Calculated properties

| compound | space group | theory | remark | formation energy from the elements [eV per atom] | measured |
|---|---|---|---|---|---|
| WMoP₃Bi | Cm | DFT-r2SCAN | - | -0.09 | - |
| RuCo₃GeSi₃ | R3 | DFT-PBE | - | -0.48 | - |
| M-type lutetium orthotantalate | - | DFT-r2SCAN | - | -3.55 | - |
| InCuO | Cmme | DFT-PBEsol | - | -0.46 | - |
| ScZrCo₂In | Cmmm | DFT-r2SCAN | doubtful: it includes the strain energy of another functional's geometry | -0.23 | - |
| GeZn5O6 | P3m1 | MACE-MPA-0 (machine-learned potential) | - | -1.44 | - |
| SnGeSi₂O₈ | Amm2 | DFT-r2SCAN | doubtful: it includes the strain energy of another functional's geometry | -2.23 | - |
| zinc gallium sulfide (ZnGa₂S₄) | P4̄2m | PBEsol+D3 | doubtful: it includes the strain energy of another functional's geometry | -0.95 | - |
| Pt₇Si₄ | P6̄m2 | WC | - | -0.42 | - |
| Be₄TeO₇ | F4̄3m | PBE+D3(BJ) | - | -2.17 | - |
| YAgSi | P-62m | DFT-r2SCAN | doubtful: it includes the strain energy of another functional's geometry | -0.65 | - |
| δ-MoN | P63mc | DFT-r2SCAN | - | -0.51 | MoN (phase not stated): formation enthalpy -17 kcal/mol |
| Ga₅AsSb₄ | R3m | PET-OMAD-S (machine-learned potential) | - | -0.14 | - |
| NiCuIn | P6₃/mmc | WC | doubtful: it includes the strain energy of another functional's geometry | 0.01 | - |
| Ge₂ZrNbO₆ | Pmm2 | optB88-vdW | - | -2.34 | - |
| Ge₃Si₇ | R3m | DFT-PBEsol | - | 0.02 | - |